Simulation summary

Compound & Symmetry & Theory & Remark & Energy relative to the composition-weighted average of AgCuSb and AgAuSb in their P4/nmm forms [meV per atom] \\
\hline
Ag2CuAuSb2 & No. 115 & TPSS & doubtful: it includes the strain energy of another functional's geometry & 7.608 \\